Calculated properties

Compound  Symmetry  Theory  Remark  E_form [eV per atom]
HfPt₄S₂Se₈  Cm, #8  r2SCAN  doubtful: it includes the strain energy of another functional's geometry  -0.65
Ti₄NiPt₃Ge₄  P4̄3m, #215  r2SCAN  -  -0.91
In₂Ga₂N₃As  P3m1, #156  r2SCAN  -  -0.18
Pd3Te4  C2/m  rev-vdW-DF2  doubtful: it includes the strain energy of another functional's geometry  -0.33
Fe2Co5Ni4Pd  C2/m  HSE06  doubtful: it includes the strain energy of another functional's geometry  -0.15
LaNiGeN  P4/nmm, #129  r2SCAN  -  -0.97
SrNi₄Cu₈  I4/mmm, #139  optB88-vdW  doubtful: it includes the strain energy of another functional's geometry  -0.03
InSbSeTe₂  R3̄m, #166  SevenNet-l3i5+D3(BJ) (machine-learned potential)  -  -0.27
Fe₁₂CoNi₃  Pm3̄m, #221  r2SCAN  -  -0.07
MgZn₃SSe₃  P3m1, #156  PET-MAD-S 1.6 (machine-learned potential)  -  -1.03
Y2Pd12BiSb  I4/mmm  PBEsol  -  -0.58
Sc₅Se₄S  Immm, #71  PET-MAD-S 1.6 (machine-learned potential)  -  -1.88
MgVO3  Cmcm  LDA  doubtful: it includes the strain energy of another functional's geometry  -2.69
Ba₂Ag₃GaAl₄  P4̄m2, #115  OFR2  -  -0.28
Nb2Al3  C2/m  PBEsol  -  -0.29
Zr₂S₃  C2/m, #12  SevenNet-l3i5 (machine-learned potential)  -  -1.62
Sr2AgPdNi7Au  P-6m2  MACE-MPA-0 (machine-learned potential)  -  -0.06
Hf2Sb  I4/mmm  PBEsol  -  -0.45
RbKCdO₂  I4mm, #107  MACE-MPA-0 (machine-learned potential)  -  -1.17
In₂Se₅  C2/m, #12  r2SCAN+D3(BJ)  -  -0.43
LiBi₃O₄At₂  Amm2, #38  r2SCAN  -  -1.33
Pt₅Cu  C2/m, #12  optB88-vdW  doubtful: it includes the strain energy of another functional's geometry  -0.05
PbCdSTe  R3m, #160  PBEsol  -  -0.39
Cs₂ScAgF₆  Fm3̄m, #225  SevenNet-l3i5 (machine-learned potential)  -  -3.01